[DFT-LDA] trigonal ordered ZnS0.5Se0.5 in P3m1, no. 156, -1% biaxial strain in the (0001) plane: elastic strain energy = 1.863 meV/atom, mean in-plane stress σ_∥ (positive = tensile) = -1.478 GPa
[EAM (force field)] TaWCo3Cu in R3m, +1% biaxial strain in the (0001) plane, other dimensions held: elastic strain energy = 3.613 meV/atom, mean in-plane stress σ_∥ (positive = tensile) = 4.368 GPa
[MACE-MPA-0 (machine-learned potential)] orthorhombic TlTaO4 in Cmc2_1, no. 36, +0.8% biaxial strain in the (001) plane: elastic strain energy = 1.265 meV/atom, mean in-plane stress σ_∥ (positive = tensile) = 1.746 GPa
[DFT (PBE)] cubic CaF2 in Fm-3m, no. 225, -1.5% uniaxial strain along [110]: elastic strain energy = 0.918 meV/atom, σ_uniaxial (tensile > 0) = -1.352 GPa
[DFT (PBE)] SnGeSi10 in Cm, -3.6% biaxial strain in the (010) plane: elastic strain energy = 33.55 meV/atom, mean in-plane stress σ_∥ (positive = tensile) = -6.770 GPa
[EAM (force field)] tetragonal FePt2Ni in P4/mmm, no. 123, +2% uniaxial strain along [001]: elastic strain energy = 1.017 meV/atom, σ_uniaxial (tensile > 0) = 1.365 GPa
[DFT-LDA] rhombohedral ordered Sc0.8Al0.2N in R-3m, no. 166, +3% biaxial strain in the (0001) plane: elastic strain energy = 29.16 meV/atom, mean in-plane stress σ_∥ (positive = tensile) = 14.61 GPa
[DFT (PBE)] rhombohedral CdHgSeTe in R3m, no. 160, +2% biaxial strain in the (0001) plane: elastic strain energy = 5.463 meV/atom, mean in-plane stress σ_∥ (positive = tensile) = 1.364 GPa